Simulation summary

Calculations on boron on the phosphorus site (B_P) in cubic AsIn4P3 (space group P-43m, no. 215) (ordered alloy) with DD-RSH-CAM yield a distance between B and its nearest neighbor In in the 0 charge state of 2.34 Å, an off-center distance of the B dopant, charge state 0 of 0.01 Å, a distance between B and its nearest neighbor In in the -1 charge state of 2.29 Å, an off-center distance of the B dopant, charge state -1 of 0.02 Å, a distance between B and its nearest neighbor In in the -2 charge state of 2.25 Å and an off-center distance of the B dopant, charge state -2 of 0.01 Å.